Calculated properties

Compound  Case  Theory  Remark  Transition level above valence band of GaN (+2/0) [eV]
near-interfacial oxygen vacancy in the SiO2/GaN(1-100) system  0.7 Å from interface 2 in a-SiO2, coordinated by 1 Ga and 1 Si  DFT (r2SCAN)  one site in one model; not converged with the cell's size; the same calculation in HSE06 missed its lab check  0.92
near-interfacial oxygen vacancy in the Al2O3/GaN(0001) system  interface 1: amorphous Al2O3 on the (0001) Ga-terminated face of GaN, site 1.1 Å into the Al2O3, bonded to 2 Al + 1 Ga  TASK  one site in one model; includes a wider rearrangement of the stack; a lower structure may be missing; the same calculation in HSE06 missed its lab check  1.77